DFT results

formula	symmetry	method	volume per atom [Å³/atom]
Rh₆WV	P-6m2, hexagonal	r2SCAN	13.7